Simulation summary

* MnFeZn4 (No. 123): HISS lowest optical phonon at the zone centre (negative if imaginary) 81.95 cm⁻¹
* Cu7P (No. 225): BLYP density of states within about 0.2 eV of the Fermi level 0.295 states/eV per atom
* InNi2Si2 (No. 139), same cell size and shape as MgNi2Si2: TM density of states within about 0.2 eV of the Fermi level 0.548 states/eV per atom
* Sc2AlInO6 (No. 14): r2SCAN+rVV10 calculated smallest direct gap 5.073 eV
* Au2In2BiSb (No. 115): HSE lowest optical phonon at the zone centre (negative if imaginary) 42.73 cm⁻¹
* Sc3AlN4 (No. 65), -1% isotropic strain within the (001) plane: GGA-PBEsol volume 10.3 Å³ per atom
* Cs2ZrBr3Cl3 (No. 1): WC (remark: doubtful) hole mass (harmonic mean over directions) 1.945 m_e
* BaSrLa4Cd2O10 (No. 97), same cell size and shape as BaSrLa4Zn2O10: GGA-PBEsol (remark: without LO-TO splitting) highest zone-center phonon 685 cm⁻¹